## monoclinic Fe2Ba2O5 (C2, monoclinic)
r2SCANh results
net magnetic moment μ: 0.00 μ_B/atom